Simulation summary

| Formula | System | Theory | Remark | Result |
|---|---|---|---|---|
| a-HfO2 slab with 6.7 surface OH per nm² | reaction [C3H3N2]H* + HfCl4 → [C3H3N2]HfCl3* + HCl at a full inhibitor layer of imidazole (bound by imidazole + OH* → C3H3N2* + H2O; 3.3 per nm²), lateral cell area 1.19 nm², under 10 Pa of gas | transition-state theory on optB88-vdW//r²SCAN+rVV10 | not checked against measurements; an unconfirmed saddle; one patch of a glass that a learned potential made; with estimated vibrations | log10(r_net / s⁻¹) per site at 150 °C, competing reactions neglected -12.3; log10(r_net / s⁻¹) per site at 250 °C, competing reactions neglected -7.4; log10(r_net / s⁻¹) per site at 350 °C, competing reactions neglected -4.1 |
| bare ruthenium(0001) | reaction [C6H8]H* + RuO4 → [C6H8]ORuO2(OH)* at a full inhibitor layer of 1-hexyne (bound by BuCCH → C6H9* + ½ H2; 6.3 per nm²), lateral cell area 1.57 nm², under 10 Pa of gas | transition-state theory on r²SCAN+rVV10 | not checked against measurements; an unconfirmed saddle; with estimated vibrations | log10(k_−1/s⁻¹) for the reverse step at 250 °C -6.4; decadic logarithm of the reaction probability per incident molecule at 250 °C -9.2 |